Calculated properties

- PbSrZr2O6 in Amm2, no. 38: LDA calculated smallest direct gap 3.725 eV